Computed values

r2SCAN with HSE06 band edges run on AgCd2AlS4 (space group I-42m), Cd on Al's site, in the growth that favours it most (remark: further charges may be stable) finished: formation energy (EF = Eg/2) = 0.72 eV